Computed values

Compound	Method	Remark	Enthalpy of bond dissociation at 298 K [kJ mol⁻¹]	Reaction entropy at a temperature of 298 K and a pressure of 1 bar [J/(mol K)]
gas-phase reaction SnCl3(OiPr) → SnCl3 + OiPr	PBE0-D3(BJ)	not checked against measurements	289.5	181